DFT results

| Formula | Symmetry | System | Functional | Electron affinity [eV] |
|---|---|---|---|---|
| Pt2 S1 Te3 | C2/m | two-dimensional crystal, 1 layer | r2SCAN+D3(BJ)-ATM+SOC | 4.3 |
| Ba1 Ca1 Li2 P2 (11-20) | P-3m1 | 11.0 Å film | HSE | 2.0 |